DFT results

crystal, symmetry, system, functional, electron affinity [eV]
BaAg2GeS4, No. 23, "(001)-oriented surface, 4.0 Å thick", HSE12, 3.0
LaScNiS3, No. 11, "(010)-oriented surface, 5.6 Å thick", r²SCAN, 3.7